At the r2SCAN+rVV10 level, α-In2Se3-prototype In2S3 bilayer (top layer fourfold side down, bottom layer fourfold side up) sliding from AcBbA BcCaB to AcBbA CaAbC (under a normal load of 2 GPa, stacking sequence read from the bottom, uppercase = anion) (remark: not checked against measurements) shows a magnitude of the dipole-induced potential step across an isolated α-In2Se3-type In2S3 layer on this lattice of 1.64 V.